hybrid DFT (HSE06) predicts that rhombohedral Sr₄La in R3̄m has a calculated band gap of 0.0 eV.
MACE-MPA-0+D3(BJ) (machine-learned potential) predicts that monoclinic Pb₃Sr₂BaS₆ in C2/m has a volume of 27 Å³ per atom.
DFT (PBEsol) predicts that monoclinic YN₂ in C2/c has a formation energy of -1.0 eV per atom.
DFT (PBEsol) gives Ti in Ibam a calculated band gap of 0.0 eV. As measured, Ti (hexagonal) has a band gap of 0 eV (a metal, no gap).